crystal; symmetry; theory; remark; result
Rb2TeS; Pnma; AMSET without the carriers' screening of phonons (r2SCAN's bands fitted to HSE06's, with spin-orbit coupling); -; "p-type carrier mobility at 600 K computed with AMSET 0.0 cm² V⁻¹ s⁻¹; maximum p-type power factor at 600 K from AMSET 0.5 μW/(cm K²); S (AMSET, p = 10¹⁹ cm⁻³, T = 600 K) 511 uV/K; peak p-type ZT at 600 K with an assumed lattice thermal conductivity 0.03; AMSET hole mobility along the second-best axis at 600 K 0.0 cm² V⁻¹ s⁻¹; 1/τ_POP (holes, pure crystal, 600 K) 1345.8 per ps"
wolframite-type ScNbO4; P2/c; r2SCAN, with a core hole; -; "average O 1s binding energy (core-hole method) 527.62 eV; ΔEB of O 1s (max − min over sites) 0.14 eV"
V-phase Ni4Nb4Si7; -; r2SCAN; -; atomic volume 13.1 Å³ per atom
tetragonal Ag2KAsO4; I-42m; HSEsol; without LO-TO splitting; highest optical phonon frequency at Γ 814 1/cm